DFT results

According to r2SCAN, an extra Ti atom in amorphous SiOₓ with x = 1.5 (charge 0, mean over cells' lowest sites) (remark: the glass is a bond-switching model) has a total spin moment of the cell of 2 Bohr magnetons.

According to HSE06, Ga replacing Si near the interface of SiO₂ on the polar GaN surfaces (2.0 Å inside the a-SiO₂ layer, measured from interface 1 with the Ga-face (0001) of GaN, site bonded to 4 O atoms) (remark: one site in one model) has a net magnetic moment (spin only) in charge state 0 of 1 Bohr magnetons, a shortest interatomic distance from the Ga atom to a bonded neighbour, O, charge state 0 of 1.764 Å, an IAO charge of the Ga atom, charge state 0 of 1.20 e and a largest local magnetic moment by Hirshfeld analysis, on O, charge state 0 of 0.81 Bohr magnetons.

At the HSE06 level, an O vacancy near the interface of HfO2 on Ga-terminated GaAs(001) (5.7 Å into the amorphous HfO2 from interface 2, the lower cation-terminated (001) face of GaAs against HfO2, at a site bonded to 3 Hf) (remark: one site in one model) shows a net magnetic moment (spin only) in charge state 0 of 0.00 Bohr magnetons and a d(Hf–Hf), shortest across the vacancy in the 0 charge state of 3.28 Å.

According to HSE06, Hf on Si's site near the interface of pseudomorphic Si0.75Ge0.25 on Si(001) (2.0 Å into the Si from interface 1, at a site bonded to 4 Si) (remark: one site in one model) has a net magnetic moment (spin only) in charge state 0 of 0.00 Bohr magnetons, a shortest interatomic distance from the Hf atom to a bonded neighbour, Si, charge state 0 of 2.591 Å and an IAO charge of the Hf atom, charge state 0 of 0.91 e.

At the HSE06 level, an O vacancy near the a-Al₂O₃/c-In₂O₃(001) (bixbyite) interface (5.1 Å from interface 2 in a-Al₂O₃, coordinated by 3 Al) (remark: one site in one model; the defect moves or rebonds away from this site) shows a net magnetic moment (spin only) in charge state +2 of 0.00 Bohr magnetons and a d(Al–Al), shortest across the vacancy in the +2 charge state of 3.09 Å.

At the HSE06 level, a dangling Si bond with mixed Si2O back-bonding and added H, near the interface of Hf₀.₅Zr₀.₅O₂/SiO₂ on Si(001) (distance from interface 4 0.5 Å, within Si, underside (001) face adjoining SiO₂) (remark: one site in one model) shows a net magnetic moment (spin only) in charge state 0 of 0.00 Bohr magnetons.

According to HSE06+D3(BJ), an S vacancy near the interface of amorphous Al2O3 on monolayer MoS2 (1.5 Å into the monolayer MoS2 from interface 1, at a site bonded to 3 Mo) (remark: one site in one model) has a net magnetic moment (spin only) in charge state 0 of 0.00 Bohr magnetons and a d(Mo–Mo), shortest across the vacancy in the 0 charge state of 3.07 Å.

At the HSE06 level, the V_O + 2F defect close to the Si₄O₅N₂/Si(001) interface (depth in a-Si₄O₅N₂ = 4.7 Å, relative to interface 1) (remark: one site in one model; its depth differs with its charge) shows a net magnetic moment (spin only) in charge state 0 of 0.00 Bohr magnetons.

According to HSE06, C_O+H near the a-SiO₂/a-InGaZnO₄ interface (model 2) (depth in a-InGaZnO₄ = 1.9 Å, relative to interface 1) (remark: one site in one model) has a net magnetic moment (spin only) in charge state +4 of 1 Bohr magnetons and a largest local magnetic moment by Hirshfeld analysis, on C, charge state +4 of 0.40 Bohr magnetons.

According to HSE06-D3(BJ) on r2SCAN+rVV10 geometries, one He atom on free-standing monolayer 1H-MoS2 with a vacancy of one Mo and three of its S neighbours (cut from the upper face) (at the transition state for passing through) (remark: the defect has reconstructed, with an atom moved to another site) has a M_tot (spin) of 2 Bohr magnetons, a magnitude of the strongest oppositely oriented atomic moment, PAW-sphere integration of 0.57 Bohr magnetons, a μ_max (PAW sphere) of 0.77 Bohr magnetons and a calculated Γ-point energy gap Eg in a supercell with 77 sheet atoms of 0.75 eV.

According to HSE06, a regular Si atom (as a self-trapping site) near the interface of SiO2 on Si(001) (2.3 Å from interface 2 in a-SiO₂, coordinated by 4 O) (remark: one site in one model) has a net magnetic moment (spin only) in charge state 0 of 0.00 Bohr magnetons.

According to HSE06, an N dangling bond (backed by two Si) with added F near the interface of Si₃N₄ on the polar faces of Al₀.₂₅Ga₀.₇₅N (interface 2, Al₀.₂₅Ga₀.₇₅N (0001̄) (N face)/amorphous Si₃N₄, d = 1.8 Å into the Si₃N₄) (remark: one site in one model) has a net magnetic moment (spin only) in charge state -1 of 1 Bohr magnetons, a shortest interatomic distance from the F atom to a bonded neighbour, N, charge state -1 of 1.441 Å, an IAO charge of the F atom, charge state -1 of -0.23 e and a largest local magnetic moment by Hirshfeld analysis, on Si, charge state -1 of 0.44 Bohr magnetons.

At the HSE06 level, W_i (intralayer) in free-standing monolayer 2H-WTe₂ (remark: the spin is unsure; such sites, shapes and spins missed their lab check) shows an overall spin moment when the charge is -2 of 2 Bohr magnetons.

At the HSE06 level, N on O's site with added H near the interface of amorphous HfO2 on amorphous InGa3Zn2O8 (2.3 Å into the amorphous InGa3Zn2O8 from interface 1) (remark: one site in one model) shows a net magnetic moment (spin only) in charge state 0 of 0.00 Bohr magnetons.

According to HSE06, a missing Si atom close to the HfO₂/Si(001) heterointerface (4.6 Å into the Si from interface 2, the lower (001) face of Si against HfO2, at a site bonded to 4 Si) (remark: one site in one model) has a net magnetic moment (spin only) in charge state 0 of 0.00 Bohr magnetons and a d(Si–Si), shortest across the vacancy in the 0 charge state of 2.76 Å.

According to r2SCAN, an isolated Rh atom dissolved in a-SiOₓ of composition x = 1.5 (for q = +2, averaged over cells with only the lowest-energy site of each counted) (remark: the glass is a bond-switching model; charge or spin leaves the guest in some cells) has a total spin moment of the cell of 1 Bohr magnetons.